When Ga<sub>2</sub>OsLa<sub>6</sub> in Immm, no. 71 is calculated with r2SCAN, the formation energy is -0.36 eV per atom. When PtRe<sub>3</sub> in P6<sub>3</sub>/mmc, no. 194 is calculated with r2SCAN, the formation energy is -0.27 eV per atom.